First-principles data

r2SCAN predicts that Sc4N3 [R-3m] has a r2SCAN electron-phonon resistivity at 300 K in the lowest-resistivity direction, including any SOC correction of 16.69 μΩ-cm. r2SCAN gives Zr3BeB3N [R3m] (spin-orbit: if heavy) a r2SCAN electron-phonon resistivity at 300 K in the lowest-resistivity direction, including any SOC correction of 13.05 μΩ-cm, a r2SCAN electrical resistivity anisotropy ratio (max/min, including any SOC correction) of 1.41, a ρ_ph(77 K) from Ziman's formula (r2SCAN, with any SOC correction) of 0.90 μΩ-cm, a r2SCAN phonon-limited temperature coefficient of resistivity α at 300 K with any correction for spin-orbit coupling of 0.489 % per K, a Drude scattering time τ at 300 K of 26.1 fs and a r2SCAN plasma frequency of 3.40 eV. r2SCAN gives Zr3B4Se [P-6m2, #187] (spin-orbit: if heavy) a r2SCAN electron-phonon resistivity at 300 K in the lowest-resistivity direction, including any SOC correction of 10.48 μΩ-cm, a r2SCAN electrical resistivity anisotropy ratio (max/min, including any SOC correction) of 1.58, a Ziman resistivity ρ_e-ph at T = 77 K of 0.85 μΩ-cm, a r2SCAN phonon-limited temperature coefficient of resistivity α at 300 K with any correction for spin-orbit coupling of 0.460 % per K, a Drude relaxation time at 300 K (r2SCAN, with any spin-orbit correction) of 38.5 fs and a r2SCAN plasma energy including any spin-orbit correction of 3.26 eV. r2SCAN predicts that Ti3B4N [R-3m] (spin-orbit: if heavy) has a r2SCAN electron-phonon resistivity at 300 K in the lowest-resistivity direction, including any SOC correction of 17.67 μΩ-cm, a r2SCAN electrical resistivity anisotropy ratio (max/min, including any SOC correction) of 1.38, a ρ_ph(77 K) from Ziman's formula (r2SCAN, with any SOC correction) of 1.06 μΩ-cm, a temperature coefficient of resistivity (TCR) due to electron-phonon scattering at 300 K of 0.482 % per K, a Drude relaxation time at 300 K (r2SCAN, with any spin-orbit correction) of 10.1 fs and a r2SCAN plasma energy including any spin-orbit correction of 4.73 eV. r2SCAN predicts that YCo2B2 [I4/mmm, #139] (spin-orbit: if heavy) has a r2SCAN electron-phonon resistivity at 300 K in the lowest-resistivity direction, including any SOC correction of 9.51 μΩ-cm, a r2SCAN electrical resistivity anisotropy ratio (max/min, including any SOC correction) of 1.55, a ρ_ph(77 K) from Ziman's formula (r2SCAN, with any SOC correction) of 1.10 μΩ-cm, a r2SCAN phonon-limited temperature coefficient of resistivity α at 300 K with any correction for spin-orbit coupling of 0.441 % per K, a Drude relaxation time at 300 K (r2SCAN, with any spin-orbit correction) of 20.9 fs and a r2SCAN plasma energy including any spin-orbit correction of 4.34 eV. r2SCAN predicts that MgTi2N3 [Immm, #71] (spin-orbit: if heavy) has a r2SCAN electron-phonon resistivity at 300 K in the lowest-resistivity direction, including any SOC correction of 22.86 μΩ-cm, a r2SCAN electrical resistivity anisotropy ratio (max/min, including any SOC correction) of 1.59, a ρ_ph(77 K) from Ziman's formula (r2SCAN, with any SOC correction) of 1.42 μΩ-cm, a temperature coefficient of resistivity (TCR) due to electron-phonon scattering at 300 K of 0.473 % per K, a Drude relaxation time at 300 K (r2SCAN, with any spin-orbit correction) of 8.8 fs and a r2SCAN plasma energy including any spin-orbit correction of 4.57 eV. r2SCAN gives Pd2Zn [I4/mmm, #139] (spin-orbit: if heavy) a r2SCAN electron-phonon resistivity at 300 K in the lowest-resistivity direction, including any SOC correction of 2.56 μΩ-cm, a r2SCAN electrical resistivity anisotropy ratio (max/min, including any SOC correction) of 1.22, a ρ_ph(77 K) from Ziman's formula (r2SCAN, with any SOC correction) of 0.47 μΩ-cm, a r2SCAN phonon-limited temperature coefficient of resistivity α at 300 K with any correction for spin-orbit coupling of 0.355 % per K, a Drude relaxation time at 300 K (r2SCAN, with any spin-orbit correction) of 38.8 fs and a r2SCAN plasma energy including any spin-orbit correction of 6.80 eV. r2SCAN predicts that Ni3ZnSi2 [P6/mmm] (spin-orbit: if heavy) has a r2SCAN electron-phonon resistivity at 300 K in the lowest-resistivity direction, including any SOC correction of 7.02 μΩ-cm, a r2SCAN electrical resistivity anisotropy ratio (max/min, including any SOC correction) of 5.78, a Ziman resistivity ρ_e-ph at T = 77 K of 2.25 μΩ-cm, a r2SCAN phonon-limited temperature coefficient of resistivity α at 300 K with any correction for spin-orbit coupling of 0.372 % per K, a Drude relaxation time at 300 K (r2SCAN, with any spin-orbit correction) of 10.9 fs and a r2SCAN plasma energy including any spin-orbit correction of 5.36 eV.